Computed values

Pb4Zn2Se3Te3 (space group Cm), on the lattice of Pb4Cd2Se3Te3 by HSE06 hybrid DFT → calculated VBM–CBM gap 0.82 eV
SbLaO<sub>3</sub> (space group R3m, No. 160) by vdW-DF-cx → orientationally averaged effective hole mass (harmonic average) 1.208 m₀, frequency of the highest optical mode at Γ in the computed cell 663.7 1/cm
fluorite calcium fluoride, uniaxially strained by +2% along [110] by WC → E(ε) − E(0) 1.551 meV per atom, tension-positive uniaxial stress 1.889 GPa
MgHg<sub>3</sub>S<sub>4</sub> (space group I-42m, No. 121) by DFT (PBEsol) (remark: doubtful) → c-axis component of the lattice thermal conductivity tensor at 300 K 1.000 W/m-K
B1 strontium selenide by DFT (PBEsol) → calculated VBM–CBM gap 2.04 eV; vs experiment: band gap 3.81 eV (NaCl type, single crystal, 2 K, indirect, X conduction band to Γ valence band)
BSiGeP (space group Cc, No. 9) by DFT (PBEsol) → volume per atom 15.9 Å³/atom
Ga<sub>3</sub>AlN<sub>4</sub> (space group R3m, No. 160) by HSE06 hybrid DFT → calculated VBM–CBM gap 3.45 eV; vs experiment: Al0.25Ga0.75N (alloy): optical gap 4.2 eV (film, nanostructure, 10 K, approximate absorption edge, waveguide layer in GaN quantum dot heterostructure, photoluminescence excitation)
1T-vanadium diselenide, uniaxially strained by -1% along [0001] by DFT-LDA → average DOS within approximately ±0.2 eV of the Fermi level 0.752 states/eV per atom, Fermi velocity averaged over the Fermi surface 3.221 10⁵ m/s, maximum spin magnetic moment on a single atom 0.000 Bohr magnetons
Ge<sub>2</sub>C (space group I-4m2, No. 119) by DFT (PBEsol) → volume per atom 15.0 Å³/atom
CaTlSbBr<sub>2</sub>Cl<sub>4</sub> (space group C2, No. 5) by DFT (PBEsol) → volume per atom 33.0 Å³/atom
Ca<sub>4</sub>AlGa<sub>3</sub>O<sub>10</sub> (space group Fmm2, No. 42) by MN15 → calculated VBM–CBM gap 6.20 eV
beryllium selenide (BeSe) (space group P-3m1, No. 164) by HSE06+D3 → volume per atom 18.4 Å³/atom